{"formula": "CsAg3Se2", "sg": "C2/m", "xc": "DFT (PBE)", "crystal density [g/cm^3]": 6.26, "energy relative to competing phases [meV per atom]": 42, "E_coh [eV atom⁻¹]": 2.70}
{"formula": "hexagonal BaNaAs", "sg": "P-62m", "xc": "DFT (PBE)", "crystal density [g/cm^3]": 4.24, "energy relative to competing phases [meV per atom]": -79, "E_coh [eV atom⁻¹]": 2.86}
{"formula": "tetragonal WNbKO6", "sg": "P41", "xc": "r2SCAN meta-GGA", "crystal density [g/cm^3]": 4.83, "energy relative to competing phases [meV per atom]": -1, "E_coh [eV atom⁻¹]": 6.18}
{"formula": "orthorhombic barium diiodide", "xc": "r²SCAN+rVV10", "crystal density [g/cm^3]": 5.19, "energy relative to competing phases [meV per atom]": -306, "E_coh [eV atom⁻¹]": 3.81, "expt.": "density = 5.15 g/cm³ (C23), cohesive energy = 3.55 eV per atom (heats of formation)"}
{"formula": "TcAl", "sg": "P4/mmm", "xc": "r2SCAN meta-GGA", "crystal density [g/cm^3]": 7.29, "density of states at the Fermi level [per eV per atom]": 0.781}
{"formula": "monoclinic platinum(IV) fluoride", "sg": "C2/c", "case": "spin polarisation off", "xc": "r²SCAN+rVV10", "crystal density [g/cm^3]": 6.49, "E_coh [eV atom⁻¹]": 3.34, "expt.": "PtF4 (Fdd2): density = 7.08 g/cm³"}
{"formula": "rhombohedral Mo2W3F15", "sg": "R-3m", "xc": "r²SCAN+U", "crystal density [g/cm^3]": 4.87, "energy relative to competing phases [meV per atom]": 29}
{"formula": "orthorhombic PdK4P2Br2", "sg": "Cmcm", "xc": "r²SCAN+rVV10", "crystal density [g/cm^3]": 3.12, "E_coh [eV atom⁻¹]": 3.19}
{"formula": "triclinic MnPO4·6H2O", "sg": "P1", "xc": "r2SCAN meta-GGA", "crystal density [g/cm^3]": 2.25, "energy relative to competing phases [meV per atom]": 41, "E_coh [eV atom⁻¹]": 3.96}
{"formula": "LaWN3", "sg": "R3c", "xc": "DFT (PBE)", "crystal density [g/cm^3]": 9.25, "energy relative to competing phases [meV per atom]": -114, "E_coh [eV atom⁻¹]": 6.70}
{"formula": "β-V2O5", "sg": "P21/m", "xc": "r²SCAN+rVV10", "crystal density [g/cm^3]": 3.87, "E_coh [eV atom⁻¹]": 5.94, "expt.": "V2O5 (Pmmn): density = 3.36 g/cm³ (293 K), cohesive energy = 5.6292 eV per atom (0 K)"}
{"formula": "hexagonal EuCa2B6", "sg": "P6/mmm", "xc": "r2SCAN meta-GGA", "crystal density [g/cm^3]": 4.41, "energy relative to competing phases [meV per atom]": 231, "E_coh [eV atom⁻¹]": 5.03, "density of states at the Fermi level [per eV per atom]": 0.45}